DFT results

| compound | space group | case | functional | remark | defect formation energy [eV] |
|---|---|---|---|---|---|
| YGaF6 | Fm-3m | neutral Ga vacancy (VGa), 32-atom cell, from the pure elements | r2SCAN+rVV10 | - | 16.57 |
| W3Mo3Al2 | R32 | neutral Al-on-Mo antisite, 32-atom cell, from the pure elements | DFT-PBEsol | - | 1.07 |
| Rb2CdPb | Cmcm | neutral Rb vacancy, 32-atom cell, from the pure elements | DFT (r2SCAN) | - | 1.13 |
| ScZrSnC | P-6m2 | neutral Sc antisite on the Zr site (ScZr), 32-atom cell, from the pure elements | DFT (LDA) | doubtful: it includes the strain energy of another functional's geometry | 0.27 |